Calculated properties

crystal, space group, theory, magnetic polarization J (spin only) [T]
VFeAl, I4mm, r2SCAN + SOC, 0.22